formula & space group & system & method & remark & result \\
\hline
Ga2Si2O7 & C2/m, #12 & - & SevenNet-0 (machine-learned potential) & - & lowest Γ-point phonon frequency excluding acoustic modes (imaginary reported as negative) 80.55 cm⁻¹ \\
Rb5NaO2Te & P4/mmm, #123 & - & TM & - & atomic volume 35 Å³ per atom \\
Hf2Zr2S3Se5 & P3m1, #156 & biaxial ε_∥ = +1.5%, (0001) plane & r²SCAN+D3(BJ) & - & calculated minimum direct band gap 1.348 eV \\
Zr4AuGa & I422 & - & DFT (r2SCAN) & - & density of states within about 0.4 eV of the Fermi energy 1.078 states/eV per atom; maximum zone-centre vibrational frequency of the computational cell 229.6 cm⁻¹ \\
Zr4WCr & P4/mmm, #123 & lattice fixed to that of Ta4WCr & DFT (r2SCAN) & without LO-TO splitting & maximum zone-center phonon frequency (no LO-TO splitting) 247 cm⁻¹ \\
Ir2InGe & P4/mmm & - & WC & - & density of states within about 0.2 eV of the Fermi energy 0.268 states/eV per atom; average v_F 7.551 10⁵ m/s \\
Ca6ZrSe8 & Fm-3m, #225 & under 2 GPa pressure & hybrid DFT (HSE06) & - & calculated VBM–CBM gap 2.5 eV \\
Ti2TaAl3 & P2/m, #10 & - & optB88-vdW & - & calculated VBM–CBM gap 0.0 eV \\
Bi2STeBr2 & P3m1, #156 & - & rVV10 & - & bulk modulus B 26 GPa \\
Au4Al2Sn3BiSb2 & I-42m & - & hybrid DFT (HSE06) & - & formation energy 0.0 eV per atom \\
Ag2HgZrS2TeSe & P1, #1 & - & DFT (r2SCAN) & - & formation energy -0.6 eV per atom \\
Ba2Zn2SiPb & P-6m2, #187 & shear strain of +0.75% between the [1-100] and [11-20] directions & DFT (r2SCAN) & - & lowest Γ-point phonon frequency excluding acoustic modes (imaginary reported as negative) 45.68 cm⁻¹ \\